Formula & Symmetry & System & Method & Remark & Result \\
\hline
α-quartz SiO$_{2}$ & #154 & P-F pair (PSi–FO), charge 0, C1 symmetry, local vibrational mode: the 3rd highest of 3, mostly of atoms other than the defect's P and F, in a phonon gap & r2SCAN & its lab check passed, but had no case like this & mode frequency (harmonic) 917 1/cm \\
hydrogen-covered 2×1 silicon (001) surface & - & band of the Si-H stretch of SiH2 bonded to two Si (the higher in wavenumber of 2 such; one mode per cell) at the reacting site before the step H* + H* → H2(g) (with both atoms from the first of two neighbouring top atoms that aren't dimerised (SiH-H and GeH-H); each site atom also has an outer H), 2.4 nm² supercell & PBEsol & - & harmonic normal-mode frequency 2120 1/cm \\